thermal atomic layer deposition of ruthenium on Ru(0001) from ruthenium acetylacetonate (Ru(acac)3) and CH3OH, doses: 10 Pa for 2 s then 100 Pa for 10 s, with 5 s purges, acac: acetylacetonate; a mean-field microkinetic model on optB88-vdW//rev-vdW-DF2 (worse than guessing on published processes) (remark: this model missed its lab check; the model has no sink for the precursor's carbon, so any that stays limits growth; no growth of Ru, with solid C favoured; that may be false, as this functional puts deposition too far uphill); net growth per cycle (GPC) of Ru at 100 °C: 0.00 atoms/nm²; net growth per cycle (GPC) of Ru at 200 °C: 0.00 atoms/nm²; net growth per cycle (GPC) of Ru at 300 °C: 0.00 atoms/nm²; net growth per cycle (GPC) of Ru at 400 °C: 0.00 atoms/nm²